Simulation summary

| Formula | Symmetry | System | Functional | Remark | Result |
|---|---|---|---|---|---|
| tetragonal Au3 V1 (001) | P4/nmm | 13.3 Å thick film | r²SCAN | - | nearest-neighbor distance averaged over all atoms 2.728 Å; z_max − z_min of the slab's atomic positions 11.63 Å; shortest interatomic contact 2.525 Å |
| NiAl4 | I4/mmm | (110) surface, 5.9 Å film | r²SCAN | - | nearest-neighbor distance averaged over all atoms 2.593 Å; z_max − z_min of the slab's atomic positions 4.091 Å; shortest interatomic contact 2.382 Å |
| Co2 Ni7 | - | (11-20) thin film, film thickness ~8 Å, {211}-oriented with respect to the parent cubic axes, Cu in place of the outermost Ni | PBEsol | - | nearest-neighbor distance averaged over all atoms 2.404 Å; z_max − z_min of the atomic positions 7.703 Å; nearest-neighbour distance from a substitution site to the rest of the slab 2.428 Å |
| monoclinic C3 Ta2 Y2 (001) | C2/m | 16.3 Å thick film | r²SCAN | - | nearest-neighbor distance averaged over all atoms 2.212 Å; z_max − z_min of the slab's atomic positions 14.36 Å; shortest interatomic contact 2.008 Å |
| monoclinic Pd8 Ti2 V1 (001) | C2/m | 11.9 Å thick film | PBEsol | - | nearest-neighbor distance averaged over all atoms 2.593 Å; z_max − z_min of the slab's atomic positions 10.98 Å; shortest interatomic contact 2.487 Å |
| YAuSi | P63mc | (11-20) surface, 8.5 Å film | r²SCAN | - | nearest-neighbor distance averaged over all atoms 2.607 Å; z_max − z_min of the slab's atomic positions 6.537 Å; shortest interatomic contact 2.420 Å |
| Zr3TiVN5 | Imm2 | (010) surface, 6.7 Å film | r²SCAN | not the ground state | nearest-neighbor distance averaged over all atoms 2.167 Å; z_max − z_min of the slab's atomic positions 4.607 Å; shortest interatomic contact 2.052 Å |
| Ta3W4Mo2 | P-3m1 | (10-10) surface, 7.8 Å film | r²SCAN | - | nearest-neighbor distance averaged over all atoms 2.617 Å; z_max − z_min of the slab's atomic positions 6.465 Å; shortest interatomic contact 2.498 Å |